Simulation summary

a mean-field microkinetic model on optB88-vdW//rev-vdW-DF2 (worse than guessing on published processes) run on thermal ALD of Mo on Mo(321) from MoCp(CO)2(NO), then H2, doses: 10 Pa for 2 s then 100 Pa for 10 s, with 5 s purges (remark: this model missed its lab check; every site acts as a step edge in the model; the model has no sink for the precursor's carbon, so any that stays limits growth; saturation is unsure, as dense layers rebuild the surface; self-limited growth, with solid C favoured) finished: net Mo loading per cycle at T = 400 °C = 0.29 atoms/nm²
a mean-field microkinetic model on RPBE//rev-vdW-DF2 (worse than guessing on published processes) run on thermal ALD of MoSi2 on Si-terminated tetragonal MoSi2(112) using Mo(C6H6)2, SiHCl3 and H2 in sequence, doses: 10 Pa for 2 s then 100 Pa for 10 s then 100 Pa for 10 s, with 5 s purges (remark: this model missed its lab check; the model has no sink for the precursor's carbon, so any that stays limits growth; some by-products' volatility is assumed; no growth of MoSi2; that may be false, as this functional puts deposition too far uphill) finished: net Mo loading per cycle at T = 400 °C = 0.00 atoms/nm², net Si loading per cycle at T = 400 °C = 0.00 atoms/nm²
a mean-field microkinetic model on optB88-vdW//rev-vdW-DF2 (worse than guessing on published processes) run on thermal ALD of Mo3Si on Si-terminated Mo3Si(110) from MoO2Br2, then SiH2I2, doses: 10 Pa for 2 s then 100 Pa for 10 s, with 5 s purges (remark: this model missed its lab check; some by-products' volatility is assumed; saturation is unsure, as dense layers rebuild the surface; no growth of Mo3Si, with solid SiO2 favoured; that may be false, as this functional puts deposition too far uphill; the outcome rests on a by-product's vapour pressure, which is very unsure) finished: net Mo loading per cycle at T = 100 °C = 0.013 atoms/nm², net Si loading per cycle at T = 100 °C = 0.026 atoms/nm²